{"compound": "cubic TiMnFeCo", "space_group": "No. 216", "method": "vdW-DF-C09", "electronic DOS in a window of about ±0.2 eV centered on the Fermi energy [states/eV per atom]": 0.724, "avg. Fermi velocity v_F [10⁵ m/s]": 1.668, "spin polarization near the Fermi level [%]": 56.80, "maximum site-projected spin moment [μB]": 2.522}
{"compound": "Nb4SiBi2", "system": "(100) slab, about 10 Å thick (on the ordered crystal's own axes), with Ta for the outermost Nb", "method": "HSE06", "electronic DOS in a window of about ±0.2 eV centered on the Fermi energy [states/eV per atom]": 0.395}
{"compound": "monoclinic Ca2Ga3Al", "space_group": "No. 8", "system": "(010) face, 4.5 Å film", "method": "r2SCAN", "remark": "doubtful", "electronic DOS in a window of about ±0.2 eV centered on the Fermi energy [states/eV per atom]": 0.814}
{"compound": "orthorhombic ScAu3", "space_group": "No. 59", "system": "(100) face, 4.8 Å film", "method": "HSE06", "electronic DOS in a window of about ±0.2 eV centered on the Fermi energy [states/eV per atom]": 0.285}
{"compound": "cubic IrCoCuAl", "space_group": "No. 216", "system": "(110) face, 4.1 Å film", "method": "HSE06", "electronic DOS in a window of about ±0.2 eV centered on the Fermi energy [states/eV per atom]": 0.337, "spin polarization near the Fermi level [%]": -5.15, "maximum site-projected spin moment [μB]": 2.000}
{"compound": "monoclinic Sr2Pd2Zn3", "space_group": "No. 12", "system": "(110) face, 11.4 Å film", "method": "r2SCAN", "electronic DOS in a window of about ±0.2 eV centered on the Fermi energy [states/eV per atom]": 0.463}
{"compound": "tetragonal Mg4La5Al", "space_group": "No. 123", "system": "(110) face, 8.2 Å film", "method": "BEEF-vdW", "electronic DOS in a window of about ±0.2 eV centered on the Fermi energy [states/eV per atom]": 1.066}
{"compound": "tetragonal U2Pt2In", "space_group": "No. 136", "system": "(100) face, 3.7 Å film", "method": "LDA", "electronic DOS in a window of about ±0.2 eV centered on the Fermi energy [states/eV per atom]": 3.129, "spin polarization near the Fermi level [%]": 56.44, "maximum site-projected spin moment [μB]": 1.917}
{"compound": "tetragonal Ag8Al", "space_group": "No. 139", "system": "(001) face, 4.1 Å film", "method": "SG4", "remark": "doubtful: the k-mesh, or the interpolation on it, may be too coarse", "electronic DOS in a window of about ±0.2 eV centered on the Fermi energy [states/eV per atom]": 0.267}
{"compound": "hexagonal PdAu3Cu2In3", "space_group": "No. 189", "method": "PBEsol", "electronic DOS in a window of about ±0.2 eV centered on the Fermi energy [states/eV per atom]": 0.357}
{"compound": "orthorhombic TaNiB", "space_group": "No. 63", "system": "(001) face, 9.1 Å film", "method": "r2SCAN", "remark": "doubtful", "electronic DOS in a window of about ±0.2 eV centered on the Fermi energy [states/eV per atom]": 0.597}
{"compound": "tetragonal RuRh2", "space_group": "No. 139", "system": "(001) face, 17.0 Å film", "method": "MS-PBEl", "electronic DOS in a window of about ±0.2 eV centered on the Fermi energy [states/eV per atom]": 1.062}
{"compound": "orthorhombic TaPt2Pd", "space_group": "No. 59", "system": "(100) face, 13.6 Å film", "method": "r2SCAN+SOC", "electronic DOS in a window of about ±0.2 eV centered on the Fermi energy [states/eV per atom]": 0.400}
{"compound": "Nb10Mo", "space_group": "C2/m", "system": "(001) surface, 12.3 Å film", "method": "SG4", "electronic DOS in a window of about ±0.2 eV centered on the Fermi energy [states/eV per atom]": 1.225}
{"compound": "hexagonal Eu", "space_group": "No. 194", "system": "(11-20) face, 11.4 Å film", "method": "PBEsol", "electronic DOS in a window of about ±0.2 eV centered on the Fermi energy [states/eV per atom]": 2.031, "spin polarization near the Fermi level [%]": 46.20, "maximum site-projected spin moment [μB]": 7.343}
{"compound": "tetragonal MgSc4Zr", "space_group": "No. 123", "method": "PBEsol", "electronic DOS in a window of about ±0.2 eV centered on the Fermi energy [states/eV per atom]": 1.456, "Voigt–Reuss–Hill shear modulus [GPa]": 31.65, "aggregate Young's modulus Y (VRH) [GPa]": 80.61, "elastic stiffness constant C11 [GPa]": 109.3, "elastic stiffness constant C12 [GPa]": 18.56, "elastic stiffness constant C13 [GPa]": 49.42}
{"compound": "tetragonal Sc5IrIn4", "space_group": "No. 123", "system": "(110) face, 8.9 Å film", "method": "HSE06", "remark": "doubtful", "electronic DOS in a window of about ±0.2 eV centered on the Fermi energy [states/eV per atom]": 0.485}
{"compound": "orthorhombic Au2Al", "space_group": "No. 36", "system": "(010) face, 8.8 Å film", "method": "HSE06", "electronic DOS in a window of about ±0.2 eV centered on the Fermi energy [states/eV per atom]": 0.261}
{"compound": "SrAuBi2", "system": "(100) slab, about 7 Å thick (on the ordered crystal's own axes), with Eu for the outermost Sr", "method": "BEEF-vdW", "remark": "doubtful", "electronic DOS in a window of about ±0.2 eV centered on the Fermi energy [states/eV per atom]": 0.692}
{"compound": "tetragonal Pt2NiAg", "space_group": "No. 123", "system": "(110) face, 7.7 Å film", "method": "r2SCAN", "electronic DOS in a window of about ±0.2 eV centered on the Fermi energy [states/eV per atom]": 0.864, "spin polarization near the Fermi level [%]": -54.63, "maximum site-projected spin moment [μB]": 1.099}
{"compound": "Zr4RuRh", "space_group": "P4/mmm", "system": "(101) surface, 15.6 Å film", "method": "optB88-vdW", "electronic DOS in a window of about ±0.2 eV centered on the Fermi energy [states/eV per atom]": 0.860}
{"compound": "rhombohedral MnFe3Ni", "space_group": "No. 160", "method": "HSE12s", "electronic DOS in a window of about ±0.2 eV centered on the Fermi energy [states/eV per atom]": 0.430, "spin polarization near the Fermi level [%]": -58.76, "maximum site-projected spin moment [μB]": 3.703}
{"compound": "MgSc2Co", "space_group": "P4/mmm", "system": "(110) surface, 6.6 Å film", "method": "PBEsol", "remark": "doubtful", "electronic DOS in a window of about ±0.2 eV centered on the Fermi energy [states/eV per atom]": 1.029}
{"compound": "PtAg3", "space_group": "C2/m", "system": "(010) surface, 4.2 Å film", "method": "HSE06", "electronic DOS in a window of about ±0.2 eV centered on the Fermi energy [states/eV per atom]": 0.349}
{"compound": "NbAlC", "space_group": "P4/nmm", "system": "(110) surface, 6.6 Å film", "method": "PBEsol", "electronic DOS in a window of about ±0.2 eV centered on the Fermi energy [states/eV per atom]": 0.470}
{"compound": "Ta2NbRu2Cu", "space_group": "P4mm", "system": "(110) surface, 4.3 Å film", "method": "HSE12s", "electronic DOS in a window of about ±0.2 eV centered on the Fermi energy [states/eV per atom]": 0.827}
{"compound": "monoclinic Cu3Al5", "space_group": "No. 12", "system": "(100) face, 13.9 Å film", "method": "AM05", "remark": "doubtful", "electronic DOS in a window of about ±0.2 eV centered on the Fermi energy [states/eV per atom]": 0.359}
{"compound": "orthorhombic Ca2MgPt2", "space_group": "No. 71", "system": "(100) face, 6.4 Å film", "method": "r2SCAN", "electronic DOS in a window of about ±0.2 eV centered on the Fermi energy [states/eV per atom]": 0.434}
{"compound": "tetragonal MgMnGe", "space_group": "No. 129", "system": "(100) face, 3.8 Å film", "method": "PBEsol", "electronic DOS in a window of about ±0.2 eV centered on the Fermi energy [states/eV per atom]": 0.740, "spin polarization near the Fermi level [%]": -19.70, "maximum site-projected spin moment [μB]": 2.833}
{"compound": "rhombohedral Ti2VMo2", "space_group": "No. 166", "method": "r2SCAN", "electronic DOS in a window of about ±0.2 eV centered on the Fermi energy [states/eV per atom]": 1.234}
{"compound": "tetragonal Hf3Au5", "space_group": "No. 123", "system": "(110) face, 7.4 Å film", "method": "LDA", "electronic DOS in a window of about ±0.2 eV centered on the Fermi energy [states/eV per atom]": 0.701}
{"compound": "hexagonal Ru2CoNi", "space_group": "No. 187", "system": "(11-20) face, 7.8 Å film", "method": "r2SCAN", "electronic DOS in a window of about ±0.2 eV centered on the Fermi energy [states/eV per atom]": 1.288, "spin polarization near the Fermi level [%]": -21.95, "maximum site-projected spin moment [μB]": 1.952}